Simulation summary

clean TiN (100) facet, reaction Mo(NtBu)2(NMe2)2 → Mo(NtBu)2(NMe2)* + NMe2* (Mo(NtBu)2(NMe2)2 = bis(tert-butylimido)bis(dimethylamido)molybdenum) at a full inhibitor layer of pyridine (bound by pyridine → C5H4N* + ½ H2; 4.5 per nm²), less one molecule per cell,, at a gas pressure of 10 Pa, in a 1.78 nm² simulation cell
functional: transition-state theory on rev-vdW-DF2//r2SCAN+rVV10
remark: not checked against measurements; a product has no bond to the surface, and might desorb; from a constrained structure, not a true saddle; the product can fall back, so it assumes a further step that takes 1 s; with estimated vibrations
log10 of the site-normalized net reaction rate in s⁻¹ at 150 °C, with competing channels neglected: -27.3
log10 of the site-normalized net reaction rate in s⁻¹ at 250 °C, with competing channels neglected: -25.7
log10 of the site-normalized net reaction rate in s⁻¹ at 350 °C, with competing channels neglected: -24.6

diamond-cubic Ge in Fd-3m, N on Ge's site, at the measured lattice, charge 0, spin 1/2, about C3v symmetry, nucleus: Ge with 4 Ge at 2.45 to 2.48 Å, 4.21 Å from the atom with the most spin, mean of 3 alike
functional: r2SCAN on HSE06 geometries
remark: probably depends on the cell's size; sensitive to the k-mesh
site spin magnetisation (Voronoi-cell integration): 0.009 electrons